{"compound": "monoclinic HfO2", "system": "Lu_Hf-Cu_i pair, charge +1, spin 1/2, about C1 symmetry, nucleus: Hf with 7 O at 2.05 to 2.24 Å and 1 Cu at 2.55 Å, 2.55 Å from the atom with the most spin", "method": "r²SCAN on HSE06 geometries", "remark": "hardly checked against measurements for such a metal; the isotropic part lacks core polarization", "Hf-177 isotropic HFCC [MHz]": -6.25, "¹⁷⁷Hf dipolar HFC A_dip (A∥ = A_iso + 2A_dip) [MHz]": -0.32}